Formula & Symmetry & Method & Energy of formation [eV per atom] & expt. \\
\hline
IrB2 & C2/m & r2SCAN+rVV10 & -0.05 & - \\
ReRu$_{3}$Si$_{2}$ & P4/mmm, tetragonal & r2SCAN meta-GGA & -0.44 & - \\
Y$_{4}$GaS$_{3}$ & I4/mmm, tetragonal & r2SCAN meta-GGA & -1.93 & - \\
alpha-trilithium nitride & - & r2SCAN meta-GGA & -0.45 & formation enthalpy -165 kJ/mol (298 K) \\